DFT results

## inverse spinel MgGa2O4 (Imma), -2.4% uniaxial strain along [010], other dimensions held
GGA-PBE results
m_e*: 0.26 m_e

## La2ScAlO6 (I4/m), on the lattice of Lu2ScAlO6
r²SCAN results
m_e*: 0.61 m_e

## ilmenite MgSnO3, -1.5% biaxial strain in the (0001) plane, other dimensions held
WC results
m_e*: 0.28 m_e

## YScIn2N4 (Pmm2), +1.6% uniaxial strain along [100]
optB88-vdW results
m_e*: 0.18 m_e

## ordered InP0.6As0.4 (R3m)
PBEsol+D3(BJ) results
remark: doubtful: the gap is so narrow that the bands may be inverted
m_e*: 0.03 m_e

## BiSbSeTe2, two-dimensional (2D) nanosheet, +1.5% uniaxial strain in its plane, at right angles to a shortest lattice vector
PW91 results
m_e*: 0.10 m_e

## Ag2SnBr6 (Fm-3m)
PBE+rVV10L results
m_e*: 0.48 m_e

## SnWO5 (Pmn21), +2.4% uniaxial strain along [001], other dimensions held
GGA-PBE results
m_e*: 0.70 m_e

## CdZn2SeTe2 (Cm), +2.4% biaxial strain in the (010) plane, other dimensions held
GGA-PBEsol results
m_e*: 0.06 m_e

## Al3As2Sb (I-4m2)
GGA-PBEsol results
remark: doubtful
m_e*: 0.33 m_e

## InGa2N3 (Cm), +1% biaxial strain in the (100) plane
GGA-PBE results
m_e*: 0.08 m_e

## BeAl2P2S (P-6m2), on the lattice of BeSc2P2S
GGA-PBE results
m_e*: 0.42 m_e

## ordered AlP0.5As0.5 (F-43m)
GGA-PBEsol results
m_e*: 0.31 m_e

## HfWO5 (Pmn21), -1% biaxial strain in the (100) plane
GGA-PBE results
m_e*: 0.72 m_e

## ScFeAl2O6 (P-3m1)
GGA-PBE results
remark: not the ground state; doubtful: the gap is so narrow that the bands may be inverted
m_e*: 2.01 m_e

## ZrCoBi (F-43m)
GGA-PBE results
m_e*: 1.67 m_e

## GeZnSn2O6 (R3)
vdW-DF-C09 results
m_e*: 0.46 m_e

## SnGeSi4N8 (Pm), -2% biaxial strain in the (001) plane
GGA-PBEsol results
m_e*: 0.47 m_e

## In2AlGaSSe3 (P3m1), +1.6% uniaxial strain along [1-100], other dimensions held
PBE+D3(BJ) results
m_e*: 0.13 m_e

## HfSnTi2O8 (P2)
DFT-LDA results
m_e*: 1.21 m_e

## Bi2VSbO8 (I-4), on the lattice of Bi2VAsO8
GGA-PBE results
remark: doubtful
m_e*: 2.40 m_e

## KLiH2S2 (P-4m2), at 8 GPa
r²SCAN results
m_e*: 0.34 m_e

## ScAlO3 (R3c)
rSCAN results
remark: doubtful
m_e*: 2.79 m_e

## B2NP (P-6m2)
mBJ results
m_e*: 0.09 m_e

## orthorhombic tridymite (SiO2) (C2221), +1% uniaxial strain along [010]
DFT-LDA results
m_e*: 0.69 m_e
lab value: SiO2 (amorphous): electron mass 0.5 m_e (film, tunnelling effective mass, thermally grown thin oxide, Fowler-Nordheim tunnelling)

## BeZnSeTe (P3m1), +3% biaxial strain in the (0001) plane
GGA-PBEsol results
m_e*: 0.24 m_e

## CuBiNF (P3m1)
r²SCAN results
m_e*: 0.75 m_e

## InAl5N6 (Cm)
mBJ results
m_e*: 0.34 m_e

## Cs2LiScCl6 (R-3m)
GGA-PBEsol results
remark: doubtful
m_e*: 2.45 m_e

## LuF3 (P-3c1), +3.6% uniaxial strain along [0001]
GGA-PBEsol results
remark: doubtful
m_e*: 0.53 m_e

## YInAlN3 (Amm2)
LAK results
m_e*: 0.14 m_e

## WMo3S6Se2 (Pm), +0.5% uniaxial strain along [010]
GFN1-xTB (tight binding) results
remark: doubtful: it relaxed to a cell whose proportions differ from the given one's by over 8%
m_e*: 0.89 m_e